Compound, Space group, Case, Functional, Remark, Result, lab value
AlSc3, "P63/mmc, #194", "Y(Sc), 8.33% Y", GGA-PBEsol, -, density of states within about 0.4 eV of the Fermi energy 1.294 states/eV per atom, -
Ta3Nb2C5, C2/m, "neutral Ta vacancy (site 2 of 2), 30-atom cell", r²SCAN, -, density of states within about 0.4 eV of the Fermi energy 0.256 states/eV per atom, -
ordered HfS0.5Se0.75Te0.75, "P3m1, #156", "Zr(Hf) (site 3 of 4), 1 in 12", r²SCAN+D3(BJ), doubtful, density of states within about 0.4 eV of the Fermi energy 0.115 states/eV per atom, -
Pt5Au3, I4/mmm, -, RPBE, -, density of states within about 0.4 eV of the Fermi energy 0.911 states/eV per atom, -
SrCu2As2, I4/mmm, "Au substituting for Cu, 1 in 10", GGA-PBEsol, -, density of states within about 0.4 eV of the Fermi energy 0.351 states/eV per atom, -
ordered Sr0.25Ca0.75, "Pm-3m, #221", -, GGA-PBE, -, density of states within about 0.4 eV of the Fermi energy 1.221 states/eV per atom; directionally averaged bare plasma frequency 3.325 eV; directionally averaged resistivity–mean free path product 14.04 10⁻¹⁶ Ω m²; alloy formation energy referenced to the Fm-3m phases of calcium and strontium 13.95 meV per atom, -
Br6ScV, "P-31m, #162", "Ti(Sc), 1 in 6", LDA, doubtful, density of states within about 0.4 eV of the Fermi energy 0.478 states/eV per atom; spin polarization near the Fermi level 83.73 %, -
ordered Hf0.5Ti0.5IrSi2, "Pm, #6", under +2% of biaxial strain in the (001) plane (on the ordered crystal's own axes), optB88-vdW, -, density of states within about 0.4 eV of the Fermi energy 0.524 states/eV per atom, -
6R-CaSi2, "R-3m, #166", "Al(Si) (site 1 of 2), 1 in 16", WC, -, density of states within about 0.4 eV of the Fermi energy 0.187 states/eV per atom, -
Sn2Si2S2Te3Se3, -, sheet, r²SCAN, -, density of states within about 0.4 eV of the Fermi energy 0.176 states/eV per atom, -
MnZn, "Pm-3m, #221", -, GGA-PBEsol, -, density of states within about 0.4 eV of the Fermi energy 0.582 states/eV per atom; spin polarization near the Fermi level -41.35 %; maximum atom-resolved spin moment 2.765 μ_B, "Mn0.50Zn0.50 (alloy, β1, CsCl type, Pm-3m): ordered moment 3.4 μB (for Mn, canted, total Mn moment, neutron diffraction)"
ordered Hf0.5Ti0.5Si2, "P-1, #2", "Y(Hf), 1 in 6", GGA-PBE, -, density of states within about 0.4 eV of the Fermi energy 0.265 states/eV per atom, -
CNNbTa, "R3m, #160", "O(N), 14.3% O", GGA-PBEsol, -, density of states within about 0.4 eV of the Fermi energy 0.316 states/eV per atom, -
AlB2-type ZrB2, P6/mmm, "neutral B vacancy, 24-atom cell", SCAN, -, density of states within about 0.4 eV of the Fermi energy 0.254 states/eV per atom, -
Al6NbTi, "C2/m, #12", "H(i)^×, 24-atom cell", GGA-PBEsol, -, density of states within about 0.4 eV of the Fermi energy 0.264 states/eV per atom, -
Ir3La, "R-3m, #166", -, LDA, -, density of states within about 0.4 eV of the Fermi energy 0.883 states/eV per atom, -